We ran PBEsol on TiCu2Ga (Fm-3m) and found that its formation energy is -0.3 eV per atom.
We ran MS-PBEl on Mg3Pt2ZnSi2 (P3m1) and found that its formation energy is -0.6 eV per atom.
When Zr3MoRu2Si3 (Amm2) is calculated with PBEsol, the formation energy is -0.9 eV per atom.
When Ba4SbCl5 (Immm) is calculated with HSE06 (remark: doubtful: it includes the strain energy of another functional's geometry), the formation energy is -2.4 eV per atom.
When TaNbPt3 (Cmcm) is calculated with r2SCAN-L, the formation energy is -0.6 eV per atom.
When LiLuAg2P2 (P-3m1) is calculated with HSE06, the formation energy is -0.7 eV per atom.
When BaGa2SeSTe2 (Ama2) is calculated with PBEsol, the formation energy is -0.9 eV per atom.
We ran PBEsol on InAl3As2P2 (P3m1) and found that its formation energy is -0.4 eV per atom.
We ran r2SCAN+rVV10 on MnRu3Ga2 (P-3m1) and found that its formation energy is -0.3 eV per atom.
We ran LDA on Ta3Zr2CN4 (P3m1) and found that its formation energy is -1.4 eV per atom.
When NaCdIrH6 (F-43m) is calculated with SCAN, the formation energy is -0.3 eV per atom.
We ran BEEF-vdW on HfNb3N4 (I4/mmm) and found that its formation energy is -1.1 eV per atom.
When HfZr2GeO8 (P2/m) is calculated with r²SCAN, the formation energy is -3.3 eV per atom.
We ran HSE06 on AgIrCu (P4/nmm) (remark: doubtful: it includes the strain energy of another functional's geometry) and found that its formation energy is 0.3 eV per atom.
When Na2LiNbS4 (P-42m) is calculated with PBEsol, the formation energy is -1.1 eV per atom.
We ran HSE06 on SrPtGa (P63/mmc) (remark: doubtful: it includes the strain energy of another functional's geometry) and found that its formation energy is -0.9 eV per atom.
We ran PBEsol on LaAlGe2 (P-3m1) and found that its formation energy is -0.6 eV per atom.
We ran r2SCAN-L on TiAu2Sn (P4/mmm) and found that its formation energy is -0.2 eV per atom.
We ran PBEsol on LaCu2In3 (P6/mmm) and found that its formation energy is -0.3 eV per atom.
We ran r²SCAN on Mg2CdSe3 (Cc) and found that its formation energy is -1.2 eV per atom.
We ran mBEEF on Ca4Ag3AuP4 (Imm2) and found that its formation energy is -0.9 eV per atom.
When Zr3Ge3Ta2C2 (Fmmm) is calculated with OFR2, the formation energy is 0.4 eV per atom.
When Zn3GeAl (P63mc) is calculated with PBEsol, the formation energy is 0.1 eV per atom.
We ran PET-OMat-S (machine-learned potential) on LuAuTe2 (R-3m) and found that its formation energy is -0.8 eV per atom.
We ran LDA on WMoSe4 (R3m) and found that its formation energy is -0.7 eV per atom.
When Sn2Se5 (C2/m) is calculated with PBEsol, the formation energy is -0.2 eV per atom.
We ran PET-MAD-S 1.6 (machine-learned potential) on YZrCu2Ga2 (P-6m2) and found that its formation energy is -0.6 eV per atom.
We ran rev-vdW-DF2 on InAg (P63/mmc) and found that its formation energy is 0.0 eV per atom.
When V2NiSi (P4/mmm) is calculated with HSE06, the formation energy is -0.5 eV per atom.
We ran r2SCAN+D3(BJ) on TaS2IBr (P-1) and found that its formation energy is -1.0 eV per atom.
We ran PET-OMat-S (machine-learned potential) on Ti3MoAl2C2 (P3m1) and found that its formation energy is -0.6 eV per atom.
When Al3NPAs (Imm2) is calculated with LDA, the formation energy is -0.7 eV per atom.